First-principles data

1. monoclinic Cu3 O4 Ti1 (P2/m): r2SCAN+U bulk elastic modulus 145 GPa
2. monoclinic K3 Li1 Si4 (P2₁/c): DFT-r2SCAN bulk elastic modulus 17 GPa
3. orthorhombic Gd3 O6 Sc1 (Cmc2₁): DFT-r2SCAN bulk elastic modulus 141 GPa
4. tetragonal Pd1 Pt1 S2 (P4₂/m): DFT-r2SCAN bulk elastic modulus 142 GPa
5. orthorhombic Ac2 S2 Te3 (Cmmm): DFT-r2SCAN bulk elastic modulus 40 GPa
6. Ti2SnO6 (P321): DFT-r2SCAN bulk elastic modulus 219 GPa
7. tetragonal Be3 Pd1 Te4 (P4₂/mmc): r2SCAN+rVV10 bulk elastic modulus 65 GPa
8. orthorhombic O4 Sc1 Ta1 (Cmmm): r2SCAN+U bulk elastic modulus 208 GPa
9. cubic Ir1 Li1 Nb6 (Pm3̄): DFT-r2SCAN bulk elastic modulus 182 GPa
10. V2WO6 (P42/mnm): DFT-r2SCAN bulk elastic modulus 223 GPa
11. rhombohedral B6 V1 W2 (R3̄m): r2SCAN+rVV10 bulk elastic modulus 321 GPa
12. monoclinic Ba4 Hg1 Si1 (P2₁/m): DFT-PBEsol bulk elastic modulus 20 GPa
13. Nb3C4 (Pm-3m): DFT-r2SCAN bulk elastic modulus 259 GPa
14. monoclinic Cu1 Ga1 Hg2 Mg1 Te5 (C2): DFT-r2SCAN bulk elastic modulus 44 GPa
15. monoclinic N2 O7 Ti1 (P2₁/m): r2SCAN+rVV10 bulk elastic modulus 24 GPa
16. trigonal Ga1 In1 Se2 Si1 (P3m1): r2SCAN+rVV10 bulk elastic modulus 35 GPa